First-principles data

According to r2SCAN+rVV10 shifted to the HSE06 gap, C$_{10}$H$_{22}$N$_{2}$O$_{4}$Zn (C2/c) has a static refractive index n(0) of 1.58, an ε$_{∞}$ of 2.49, a refractive index at 589 nm of 1.59, a birefringence in the long-wavelength limit of 0.055, a birefringence value (Δn) at λ = 589 nm of 0.058 and an Abbe number V$_{d}$ of 65.

At the r2SCAN level, Sc3Cu2In3 (P-62m) shows a 3d-projected electron count per Sc site in the occupied bands of 1.9, a centroid of the occupied Sc 3d PDOS (E$_{F}$ = 0) of -1.78 eV, a 3d-projected electron count per Cu site in the occupied bands of 9.7, a centroid of the occupied Cu 3d PDOS (E$_{F}$ = 0) of -3.49 eV, a 5s-projected electron count per In site in the occupied bands of 1.2 and a centroid of the occupied In 5s PDOS (E$_{F}$ = 0) of -5.92 eV.

According to r2SCAN+rVV10, Fr$_{2}$Rh$_{3}$S$_{4}$ (Fmmm) has a Bader volume averaged over Fr sites of 38.7 Å3, a Bader volume averaged over Rh sites of 18.5 Å3 and a Bader volume averaged over S sites of 25.4 Å3.

At the r2SCAN+rVV10 level, CsRbTl$_{2}$Te$_{2}$ (P$\bar{3}$m1) shows a conduction-band effective mass parallel to the ab plane of 0.32 m0 and a m$_{e}$* along c of 0.88 m0.